Simulation summary

At the PBEsol on r²SCAN geometries level, Be on N's site in WN [Pm-3m] (rich limits set by the pure elements or spontaneous vacancies, ignoring other compounds) (remark: not checked against measurements) shows a defect formation energy of dissolved Be, W-rich chemical potentials, bulk Be reference of 0.90 eV and a defect formation energy of dissolved Be, N-rich chemical potentials, bulk Be reference of 1.99 eV.

According to DFT-r2SCAN, amorphous Ni₅₅W₄₅ with one added Zr atom (initial guess: largest voids, structure relaxed, mean across sites) (remark: not checked against measurements; a learned potential made the glass) has an insertion energy relative to bulk Zr of -0.19 eV.